Simulation summary

[HSE] Rb2NaIrH6 in Fm-3m: theoretical Eg (direct) = 3.61 eV, theoretical band gap including spin-orbit coupling = 3.17 eV, theoretical minimum vertical band gap in the presence of SOC = 3.26 eV
[HSE] C₁₈H₁₅N₃O₄ in P1̄: theoretical Eg (direct) = 3.42 eV, theoretical band gap including spin-orbit coupling = 3.42 eV
[HSE] Rb2Na2ThTe4 in C2/m: theoretical Eg (direct) = 2.09 eV, theoretical band gap including spin-orbit coupling = 1.93 eV, theoretical minimum vertical band gap in the presence of SOC = 1.93 eV
[HSE] Tl2HfF6 in P-3m1: theoretical Eg (direct) = 6.25 eV, theoretical band gap including spin-orbit coupling = 5.80 eV, theoretical minimum vertical band gap in the presence of SOC = 5.99 eV
[HSE] F₅PuSr in C2/c: theoretical Eg (direct) = 3.42 eV
[HSE] K3LuV2O8 in P21/m: theoretical Eg (direct) = 5.17 eV, theoretical band gap including spin-orbit coupling = 5.10 eV
[HSE] KMgH3 in Pm-3m: theoretical Eg (direct) = 5.86 eV, theoretical band gap including spin-orbit coupling = 3.56 eV
[HSE] Eu₃O₇Sb in Cmcm: theoretical Eg (direct) = 2.83 eV
[HSE] Ba₂IrO₆Ru in R3̄m: theoretical Eg (direct) = 1.30 eV
[HSE] HfSe₄Sn in P2/m: theoretical Eg (direct) = 0.92 eV, theoretical band gap including spin-orbit coupling = 0.00 eV
[HSE] Al₂Br₂I₆Mn in C2/m: theoretical Eg (direct) = 3.94 eV, theoretical band gap including spin-orbit coupling = 3.69 eV
[HSE] CsRb2ZrCl8 in P2/m: theoretical Eg (direct) = 1.81 eV
[HSE] AlLi₃O₅Si in Pna2₁: theoretical Eg (direct) = 6.98 eV, theoretical band gap including spin-orbit coupling = 6.79 eV
[HSE] Mg2MnSnO6 in R3: theoretical Eg (direct) = 3.61 eV, theoretical band gap including spin-orbit coupling = 3.38 eV
[HSE] C₇H₈N₂OS in P2₁/c: theoretical Eg (direct) = 4.48 eV, theoretical band gap including spin-orbit coupling = 4.44 eV
[GW (G₀W₀@r²SCAN)] MoS₃SeW in P3m1: theoretical Eg (direct) = 1.34 eV, quasiparticle weight at the valence band maximum = 0.76, quasiparticle weight at the conduction band minimum = 0.74, theoretical band gap including spin-orbit coupling = 1.22 eV, theoretical minimum vertical band gap in the presence of SOC = 1.25 eV
[HSE] O₂RaSr in R3̄m: theoretical Eg (direct) = 3.84 eV, theoretical band gap including spin-orbit coupling = 3.70 eV, theoretical minimum vertical band gap in the presence of SOC = 3.70 eV
[HSE] GeLi₂Mn₃O₈ in C2/m: theoretical Eg (direct) = 2.45 eV
[HSE] Ca₄O₁₀Ti₃ in I4/mmm: theoretical Eg (direct) = 3.87 eV, theoretical band gap including spin-orbit coupling = 3.39 eV
[HSE] AlBaCaF₇ in P2/c: theoretical Eg (direct) = 9.50 eV, theoretical band gap including spin-orbit coupling = 9.50 eV
[HSE] LiNa₃O₆Pb₂ in C2/m: theoretical Eg (direct) = 2.82 eV, theoretical band gap including spin-orbit coupling = 2.73 eV, theoretical minimum vertical band gap in the presence of SOC = 2.82 eV
[HSE] BaMgO₈Ru₂ in P3̄: theoretical Eg (direct) = 2.62 eV
[r²SCAN] Hf₂PdRuSb₂ in I4̄2d: theoretical Eg (direct) = 1.21 eV, theoretical band gap including spin-orbit coupling = 0.92 eV
[r²SCAN+rVV10] FK₂RbSe in P4/mmm: theoretical Eg (direct) = 2.73 eV